formula, case, theory, remark, result
reaction Ru(acac)2(CO)2* → Ru(acac)2(CO)* + CO* on Ru(10-15) precovered with 5.9 CO per nm², "1.69 nm² cell, acac: acetylacetonate", optB88-vdW//rev-vdW-DF2, the same calculation in rev-vdW-DF2 missed its lab check on clean surfaces' barriers, activation barrier relative to the adsorbed reactant 0.04 eV
splitting of chemisorbed CH4 into adsorbed CH3 and a hydrogen adatom on Al-terminated NiAl(100), -, optB88-vdW//rev-vdW-DF2, the same calculation in rev-vdW-DF2 missed its lab check, activation barrier relative to the adsorbed reactant 0.96 eV; transition-state energy relative to the gas-phase reactant 0.82 eV
the reaction Rh(EtCp)(cod)* → Rh(cod)* + (EtCp)* on Rh(100), "cod: 1,5-cyclooctadiene", r2SCAN+rVV10//rev-vdW-DF2, "the same calculation in rev-vdW-DF2 missed its lab check; an adsorbed state has a lower form, perhaps behind a barrier; only an estimate, as no saddle converged", activation barrier relative to the adsorbed reactant 0.27 eV
decomposition of surface-bound HCOOH to surface-bound HCOO and H on Ir(211) with 9.1 coadsorbed CO per nm², lateral cell area: 1.09 nm², optB88-vdW//rev-vdW-DF2, the same calculation in rev-vdW-DF2 missed its lab check on clean surfaces' barriers, activation barrier relative to the adsorbed reactant 0.51 eV; reverse activation barrier from the separately adsorbed products 1.00 eV; ΔE_TS relative to the clean surface (gas-phase reference for both) 0.71 eV
Mo((CH3)3CN)2Cl2(ads) → Mo((CH3)3CN)Cl2(ads) + (CH3)3CN(ads) on the Mo(110) surface precovered with 6.8 Cl atoms per nm², lateral cell area: 1.75 nm², rev-vdW-DF2, this method missed its lab check on clean surfaces' barriers; a ligand has nearly left the adsorbed molecule, activation barrier relative to the adsorbed reactant 0.73 eV
loss of N(CH3)2 from Al(N(CH3)2)2(EtCp)* to give Al(N(CH3)2)(EtCp)* and N(CH3)2* on the mixed Al/Ru termination of RuAl(110), -, optB88-vdW//rev-vdW-DF2, "the same calculation in rev-vdW-DF2 missed its lab check; an adsorbate's ring lies on the surface, and has nearly left its metal", activation barrier relative to the adsorbed reactant 1.27 eV
"SiH2I2* → SiHI2* + H* step on Ni/Si-terminated NiSi(111) carrying 1.9 preadsorbed N,N'-dimethylacetamidinate (Me-amd) ligands per nm²", "1.54 nm² cell, Me-amd: N,N'-dimethylacetamidinate", r2SCAN+rVV10//rev-vdW-DF2, "the same calculation in rev-vdW-DF2 missed its lab check on clean surfaces' barriers; a pose with a barely broken bond is lower; an adsorbed state may be short-lived; it may split as it lands; the layer rearranges into a higher form than its reference, and a lower one may exist; the search may have missed a lower arrangement of the layer; getting through the layer probably has a higher barrier; only an estimate, as no saddle converged", activation barrier relative to the adsorbed reactant 0.07 eV